DFT results

Crystal; Symmetry; System; Method; Remark; ΔV on adding one Ag atom [Å^3]
Zr2BN; Cmcm; interstitial Ag; r2SCAN meta-GGA; with one B atom pushed out of its site; 24.3